HfTi₅N₅ (C2/m) / r2SCAN / electrons per atom (filled shells, Hf 5d): 2.3 / band centre from the Fermi level (filled shells, Hf 5d): -5.15 eV / electrons per atom (filled shells, Ti 3d): 2.6 / band centre from the Fermi level (filled shells, Ti 3d): -3.07 eV / electrons per atom (filled shells, N 2p): 4.2 / band centre from the Fermi level (filled shells, N 2p): -5.53 eV
Ba₂Pd₅Sb₄ (Fmmm) / r²SCAN+rVV10 / electrons per atom (filled shells, Ba 5p): 6.0 / band centre from the Fermi level (filled shells, Ba 5p): -13.93 eV / electrons per atom (filled shells, Pd 4d): 9.4 / band centre from the Fermi level (filled shells, Pd 4d): -3.22 eV / electrons per atom (filled shells, Sb 5s): 1.6 / band centre from the Fermi level (filled shells, Sb 5s): -9.87 eV
Y₆AsP₃Se₂ (C2/m) / r2SCAN / electrons per atom (filled shells, Y 4d): 2.0 / electrons per atom (filled shells, As 4s): 1.5 / band centre from the Fermi level (filled shells, As 4s): -11.08 eV / electrons per atom (filled shells, As 4p): 4.0 / band centre from the Fermi level (filled shells, As 4p): -2.92 eV / electrons per atom (filled shells, P 3p): 4.0
WFeCo₂ (P4/mmm) / r2SCAN / electrons per atom (filled shells, W 5d): 5.0 / band centre from the Fermi level (filled shells, W 5d): -3.84 eV / electrons per atom (filled shells, Fe 3d): 6.8 / band centre from the Fermi level (filled shells, Fe 3d): -2.95 eV / electrons per atom (filled shells, Co 3d): 7.9 / band centre from the Fermi level (filled shells, Co 3d): -2.25 eV
K₂Na₂NpO₄ (C2/m) / r²SCAN+U / electrons per atom (filled shells, K 3p): 5.9 / band centre from the valence band top (filled shells, K 3p): -14.15 eV / electrons per atom (filled shells, Np 6d): 1.5 / band centre from the valence band top (filled shells, Np 6d): -3.44 eV / electrons per atom (filled shells, Np 5f): 3.8 / band centre from the valence band top (filled shells, Np 5f): -0.96 eV
Cu₂MgO₄ (Fd3̄m) / r2SCAN / electrons per atom (filled shells, Cu 3d): 8.9 / band centre from the valence band top (filled shells, Cu 3d): -3.58 eV / electrons per atom (filled shells, O 2p): 5.2 / band centre from the valence band top (filled shells, O 2p): -3.04 eV
BaAg₂AsTe₄ (I222) / r²SCAN+rVV10 / electrons per atom (filled shells, Ag 4d): 9.9 / band centre from the Fermi level (filled shells, Ag 4d): -4.37 eV / electrons per atom (filled shells, Ba 5p): 6.0 / band centre from the Fermi level (filled shells, Ba 5p): -13.69 eV / electrons per atom (filled shells, As 4s): 1.8 / band centre from the Fermi level (filled shells, As 4s): -11.54 eV
LiMgTl (P6₃/mmc) / r2SCAN / electrons per atom (filled shells, Tl 6s): 1.7 / band centre from the Fermi level (filled shells, Tl 6s): -6.77 eV / electrons per atom (filled shells, Tl 6p): 3.1 / band centre from the Fermi level (filled shells, Tl 6p): -2.04 eV
KTlB₂Br₈ (R3̄) / r²SCAN+rVV10 / electrons per atom (filled shells, K 3p): 6.0 / band centre from the valence band top (filled shells, K 3p): -12.25 eV / electrons per atom (filled shells, Tl 6s): 2.0 / band centre from the valence band top (filled shells, Tl 6s): -3.08 eV / electrons per atom (filled shells, Tl 6p): 0.7 / electrons per atom (filled shells, B 2p): 2.2
PtAg₅ (Cm) / r2SCAN / electrons per atom (filled shells, Pt 5d): 9.3 / band centre from the Fermi level (filled shells, Pt 5d): -2.36 eV / electrons per atom (filled shells, Ag 4d): 9.9 / band centre from the Fermi level (filled shells, Ag 4d): -4.67 eV
K₂Ca(SO₄)₂·H₂O (P2₁/m) / r2SCAN / electrons per atom (filled shells, O 2p): 5.0 / band centre from the valence band top (filled shells, O 2p): -2.60 eV
LaPtZn₂Ga (Imm2) / r2SCAN / electrons per atom (filled shells, Zn 3d): 9.9 / band centre from the Fermi level (filled shells, Zn 3d): -7.39 eV / electrons per atom (filled shells, Ga 4s): 1.4 / band centre from the Fermi level (filled shells, Ga 4s): -6.49 eV / electrons per atom (filled shells, Ga 4p): 2.7 / band centre from the Fermi level (filled shells, Ga 4p): -2.89 eV